Simulation summary

Ag₂SiO₃ (001) (P2₁2₁2₁) on top of BeO (11-20) (P6₃mc) by r2SCAN+rVV10 => work of separation 1.04 J/m², shortest distance across 1.57 Å, interface dipole -1.21 eV
Fm-3m KH(100) on C2221 BaNb2O6(021) by r2SCAN+rVV10 => work of separation 0.390 J/m², shortest distance across 2.60 Å, interface dipole -0.518 eV
P-3m1 PtTe2(0001) on Fm-3m Al(111) by r2SCAN+rVV10 => work of separation 0.797 J/m², shortest distance across 2.75 Å, contact potential 0.383 eV
Immm CsO(011) on Pnma LaYO3(110) by r2SCAN+rVV10 => work of separation 0.452 J/m², shortest distance across 2.41 Å, interface dipole -1.09 eV
RuB₂ (100) (Pmmn) on top of PbF₂ (111) (Fm-3m) by r2SCAN+rVV10 (remark: this method failed a lab check: work of separation) => work of separation 0.985 J/m²
SnO₂ (110) (P4₂/mnm) on top of LuVO₄ (100) (I4₁/amd) by r2SCAN+rVV10 => work of separation 1.34 J/m², shortest distance across 1.80 Å, interface dipole 0.783 eV
YOF (0001) (R-3m) on top of CaGe₂O₅ (100) (P-1) by r2SCAN+rVV10 => work of separation 0.773 J/m², shortest distance across 2.24 Å, interface dipole -0.360 eV
YPO₄ (100) (I4₁/amd) on top of Y₂GeO₅ (20-1) (C2/c) by r2SCAN+rVV10 => work of separation 1.05 J/m², shortest distance across 2.17 Å, interface dipole 0.897 eV
MoP (10-11) (P-6m2) on top of Ni₃Sn₄ (20-1) (C2/m) by r2SCAN+rVV10 => work of separation 2.64 J/m², shortest distance across 2.23 Å, contact potential -0.0134 eV
Sc₂O₂S (0001) (P6₃/mmc) on top of LaYO₃ (110) (Pnma) by r2SCAN+rVV10 => work of separation 0.949 J/m², shortest distance across 1.97 Å, interface dipole 2.18 eV
Cu₂CdSiS₄ (010) (Pmn2₁) on top of Te₃SeO₈ (001) (P-1) by r2SCAN+rVV10 => work of separation 0.334 J/m², shortest distance across 2.21 Å, interface dipole 0.795 eV
Ta₂C (01-11) (P-3m1) on top of TiN (100) (Fm-3m) by r2SCAN+rVV10 => work of separation 2.70 J/m², shortest distance across 2.17 Å, contact potential 1.70 eV
CuAu (101)/rhombohedral trifluoride-structured AlF₃ (10−10) interface by r2SCAN+rVV10 (remark: this method failed a lab check: a work of adhesion's change between two substrates) => work of separation 0.270 J/m², work of adhesion (at most twice the metal's surface energy) 0.266 J/m², contact angle 144 degrees
Cr₃Te₄ homobilayer by r2SCAN+rVV10 (remark: this method failed a lab check: work of separation) => work of separation 0.384 J/m²
Fm-3m Al(100) on I41/amd ZrSiO4(110) by r2SCAN+rVV10 (remark: this method failed a lab check: work of separation) => work of separation 0.924 J/m²
GdGaO₃ (001) (Pnma) on top of CuInS₂ (110) (I-42d) by r2SCAN+rVV10 => work of separation 1.30 J/m², shortest distance across 2.17 Å, interface dipole -0.789 eV
YNiSb (110) (F-43m) on top of GaP (110) (F-43m) by r2SCAN+rVV10 => work of separation 1.47 J/m², shortest distance across 2.29 Å, interface dipole -1.14 eV
SrHfO₃ (010) (Pnma) on top of YCuS₂ (100) (Pnma) by r2SCAN+rVV10 => work of separation 1.18 J/m², shortest distance across 2.30 Å, interface dipole -1.92 eV
NiAl (110) (Pm-3m) on top of SnSe (100) (Pnma) by r2SCAN+rVV10 (remark: this method failed a lab check: work of separation) => work of separation 0.894 J/m²
LiPb (11-20) (R-3m) on top of BaAg₅ (11-21) (P6/mmm) by r2SCAN+rVV10 => work of separation 1.20 J/m², shortest distance across 2.68 Å, contact potential 0.544 eV
GaN (110) (F-43m) on top of Ba₂PbO₄ (110) (I4/mmm), lattice match 2 by r2SCAN+rVV10 => work of separation 1.27 J/m², shortest distance across 1.88 Å, interface dipole 1.60 eV
Cu₃Al (001) (Pmmn) on top of SrTiO₃ (110) (Pm-3m) by r2SCAN+rVV10 (remark: this method failed a lab check: work of separation) => work of separation 1.11 J/m²
Ga₄GeO₈ (001) (C2/m) on top of Ga₂O₃ (100) (C2/m) by r2SCAN+rVV10 => work of separation 1.20 J/m², shortest distance across 1.94 Å, interface dipole 1.09 eV
GdSb (100) (Fm-3m) on top of Ti (0001) (P6₃/mmc) by r2SCAN+rVV10 => work of separation 2.39 J/m², shortest distance across 2.76 Å, contact potential -0.584 eV
Zr (0001) (P6₃/mmc) on top of BaSnF₆ (01-12) (R-3) by r2SCAN+rVV10 (remark: this method failed a lab check: work of separation) => work of separation 3.02 J/m²
Sn (101) (I4₁/amd) on top of V₈N (100) (P4₂/mnm) by r2SCAN+rVV10 => work of separation 3.15 J/m², shortest distance across 2.64 Å, contact potential -0.493 eV
Ir₃Si (101) (I4/mcm) on top of YFeO₃ (110) (Pnma) by r2SCAN+rVV10 (remark: this method failed a lab check: work of separation) => work of separation 1.86 J/m²
AlGaAs₂ (100) (P-4m2) [zincblende (110)] on top of Li₂S (110) (Fm-3m) by r2SCAN+rVV10 => work of separation 1.38 J/m², shortest distance across 2.38 Å, interface dipole 1.61 eV
P63/mcm Hf5Ge3(10-10) on Im-3m Li(110) by r2SCAN+rVV10 => work of separation 1.90 J/m², shortest distance across 2.55 Å, contact potential 1.24 eV
La (0001) (P6₃/mmc) on top of ZrH₂ (101) (I4/mmm) by r2SCAN+rVV10 => work of separation 1.79 J/m², shortest distance across 2.41 Å, contact potential -0.440 eV
Pm-3m VTc(111) on Fm-3m Au(111), fit 2 by r2SCAN+rVV10 => work of separation 3.50 J/m², shortest distance across 2.59 Å, contact potential -1.16 eV
W (110) (Im-3m) on top of MgCN₂ (01-12) (R-3m) by r2SCAN+rVV10 (remark: this method failed a lab check: work of separation) => work of separation 1.08 J/m²